1. gas-phase reaction Zr(OMe)4(NCMe) → Zr(OMe)4 + MeCN, NCMe: acetonitrile: PBE0-D3(BJ) Zr-L bond length in the reactant (L = leaving ligand, bound through N) 2.524 Å, total Wiberg-Mayer bond order to the leaving ligand 0.22, relaxed force constant of the cleaved bond, before cleavage 33 N/m, Bader charge of the leaving ligand in the reactant 0.03 e, electronic dissociation energy to frozen fragments 55 kJ mol⁻¹
2. the gas-phase reaction Zr(NMe2)4(py) → Zr(NMe2)4 + pyridine, py: pyridine: PBE0-D3(BJ) Zr-L bond length in the reactant (L = leaving ligand, bound through N) 2.539 Å, total Wiberg-Mayer bond order to the leaving ligand 0.22, relaxed force constant of the cleaved bond, before cleavage 54 N/m, Bader charge of the leaving ligand in the reactant 0.02 e, electronic dissociation energy to frozen fragments 89 kJ mol⁻¹
3. the gas-phase reaction ZrCl(NH2)3 → ZrCl(NH2)2 + NH2: PBE0-D3(BJ) Zr-L bond length in the reactant (L = leaving ligand, bound through N) 2.025 Å, total Wiberg-Mayer bond order to the leaving ligand 1.08, relaxed force constant of the cleaved bond, before cleavage 311 N/m, Bader charge of the leaving ligand in the reactant -0.58 e, electronic dissociation energy to frozen fragments 444 kJ mol⁻¹
4. gas-phase reaction Zr(NMe2)3(OiPr) → Zr(NMe2)2(OiPr) + NMe2: PBE0-D3(BJ) Zr-L bond length in the reactant (L = leaving ligand, bound through N) 2.047 Å, total Wiberg-Mayer bond order to the leaving ligand 0.95, relaxed force constant of the cleaved bond, before cleavage 281 N/m, Bader charge of the leaving ligand in the reactant -0.59 e, electronic dissociation energy to frozen fragments 387 kJ mol⁻¹
5. gas-phase reaction Zr(OMe)4(NH2Me) → Zr(OMe)4 + MeNH2: PBE0-D3(BJ) Zr-L bond length in the reactant (L = leaving ligand, bound through N) 2.450 Å, total Wiberg-Mayer bond order to the leaving ligand 0.27, relaxed force constant of the cleaved bond, before cleavage 74 N/m, Bader charge of the leaving ligand in the reactant 0.07 e, electronic dissociation energy to frozen fragments 100 kJ mol⁻¹
6. the gas-phase reaction Zr(NHMe)4 → Zr(NHMe)3 + NHMe: PBE0-D3(BJ) Zr-L bond length in the reactant (L = leaving ligand, bound through N) 2.054 Å, total Wiberg-Mayer bond order to the leaving ligand 0.95, relaxed force constant of the cleaved bond, before cleavage 272 N/m, Bader charge of the leaving ligand in the reactant -0.61 e, electronic dissociation energy to frozen fragments 414 kJ mol⁻¹
7. gas-phase reaction Zr(NHiPr)(NMe2)3 → Zr(NMe2)3 + NHiPr: PBE0-D3(BJ) Zr-L bond length in the reactant (L = leaving ligand, bound through N) 2.057 Å, total Wiberg-Mayer bond order to the leaving ligand 0.99, relaxed force constant of the cleaved bond, before cleavage 267 N/m, Bader charge of the leaving ligand in the reactant -0.60 e, electronic dissociation energy to frozen fragments 419 kJ mol⁻¹
8. the gas-phase reaction ZrCl3(NEtMe) → ZrCl3 + NEtMe: PBE0-D3(BJ) Zr-L bond length in the reactant (L = leaving ligand, bound through N) 1.969 Å, total Wiberg-Mayer bond order to the leaving ligand 1.14, relaxed force constant of the cleaved bond, before cleavage 363 N/m, Bader charge of the leaving ligand in the reactant -0.43 e, electronic dissociation energy to frozen fragments 408 kJ mol⁻¹